LDA run on ScInSe2Te, sheet (remark: doubtful) finished: valence band maximum below the vacuum level = 5.7 eV
LDA run on InGa5Te6, sheet, +2.4% biaxial strain in its plane finished: valence band maximum below the vacuum level = 5.2 eV
HSE06@PBE run on SnZrS4, 2D slab, +2.4% in-plane uniaxial strain perpendicular to the shortest lattice vector, other dimensions fixed finished: valence band maximum below the vacuum level = 7.2 eV
PBEsol run on GeSe, 2D slab, biaxially strained in plane by -1.5% finished: valence band maximum below the vacuum level = 4.1 eV
PBEsol run on BiSbTe3, 2D slab finished: valence band maximum below the vacuum level = 5.1 eV
r²SCAN run on WSSe, 2D slab (remark: doubtful) finished: valence band maximum below the vacuum level = 5.3 eV
LDA run on Ge2NCl, 2D slab, biaxially strained in plane by +1% finished: valence band maximum below the vacuum level = 5.0 eV
PBEsol run on SnSSe, 2D slab (remark: doubtful) finished: valence band maximum below the vacuum level = 5.6 eV
PBE0@PBE run on SiP, 2D slab, constrained to the GeP lattice finished: valence band maximum below the vacuum level = 6.4 eV
r²SCAN run on ordered W0.5Mo0.5Se2, 2D slab, biaxially strained in plane by +2% finished: valence band maximum below the vacuum level = 5.5 eV
PBEsol+D3(BJ) run on SnZnS2, sheet (remark: doubtful) finished: valence band maximum below the vacuum level = 6.0 eV
optB86b-vdW run on ordered MoS0.5Se1.5, 2D slab, biaxially strained in plane by -0.8% (remark: doubtful) finished: valence band maximum below the vacuum level = 5.8 eV
HSE06@PBE run on ordered Sn0.5Ge0.5Se2, 2D slab finished: valence band maximum below the vacuum level = 6.1 eV
TPSS run on ordered In0.75Ga0.25Te, 2D slab finished: valence band maximum below the vacuum level = 5.4 eV
PBEsol+U run on VS2, 2D slab, biaxially strained in plane by +3% finished: valence band maximum below the vacuum level = 6.7 eV
PBE+SOC run on BiSbSTe2, 2D slab, biaxially strained in plane by +1% finished: valence band maximum below the vacuum level = 5.2 eV